First-principles data

filled skutterudite Fe₄PrP₁₂; revPBE (remark: 4f moments left out); magnetic moment: 0.00 μB per atom